Compound  Functional  Remark  Log10 of the desorption rate constant in s⁻¹ (200 °C)  Log10 of the desorption rate constant in s⁻¹ (300 °C)  Log10 of the desorption rate constant in s⁻¹ (400 °C)
CH3NH2 adsorbate on Ni-terminated δ-Ni2Si(100) (lattice axes b < a < c)  detailed balance with unit sticking on rev-vdW-DF2  this method missed its lab check on binding energies  2.1  4.6  6.2
Ti(N(CH3)2)4 adsorbed on Si-terminated C49-TiSi2(021) (axes a < c < b)  detailed balance with unit sticking on rev-vdW-DF2  this method missed its lab check on binding energies  6.2  9.2  11.3
Al(N(CH3)2)2Cl adsorbed on Al/Ni-terminated NiAl(110)  detailed balance with unit sticking on optB88-vdW//rev-vdW-DF2  the same calculation in rev-vdW-DF2 missed its lab check on binding energies  -9.0  -4.0  -0.5
cyclo[CH2CH2CH2CH2CH2] adsorbed on Ru(10-11)  detailed balance with unit sticking on rev-vdW-DF2  this method missed its lab check on binding energies  8.9  10.1  10.9
surface-bound SiBr2I2 on (210)-oriented TiSi (silicon termination, axial lengths b < c < a)  detailed balance with unit sticking on r2SCAN+rVV10//rev-vdW-DF2  the same calculation in rev-vdW-DF2 missed its lab check on binding energies; an adsorbate has partly split; some starts fell apart, so it may be short-lived  -4.0  -0.4  2.1
AlI adsorbed on Al-terminated Al3Ti(110)  detailed balance with unit sticking on rev-vdW-DF2  this method missed its lab check on binding energies  -6.6  -2.7  0.0
MoH2Cp2 adsorbed on Mo(110)  detailed balance with unit sticking on r2SCAN+rVV10//rev-vdW-DF2  the same calculation in rev-vdW-DF2 missed its lab check on binding energies; some starts fell apart, so it may be short-lived  -17.3  -11.1  -6.8
SiCl3CH3 adsorbed on Si-terminated ZrSi2(021) (axes c < a < b)  detailed balance with unit sticking on optB88-vdW//rev-vdW-DF2  the same calculation in rev-vdW-DF2 missed its lab check on binding energies  11.2  11.9  12.4
CH2CHCCH adspecies on the Si-terminated (011) surface of PtSi (cell axes b < a < c)  detailed balance with unit sticking on optB88-vdW//rev-vdW-DF2  the same calculation in rev-vdW-DF2 missed its lab check on binding energies  -10.8  -5.7  -2.1
CH2CO on Ir(211)  detailed balance with unit sticking on RPBE//rev-vdW-DF2  the same calculation in rev-vdW-DF2 missed its lab check on binding energies  1.0  3.7  5.6
Al(C2H5)2Cp adsorbed on Al/Rh-terminated RhAl(110)  detailed balance with unit sticking on rev-vdW-DF2  this method missed its lab check on binding energies  -6.5  -1.8  1.5
AlH2Cl on Al/Sc-terminated Al3Sc(111)  detailed balance with unit sticking on r2SCAN+rVV10//rev-vdW-DF2  the same calculation in rev-vdW-DF2 missed its lab check on binding energies; some starts fell apart, so it may be short-lived  -2.8  0.6  2.9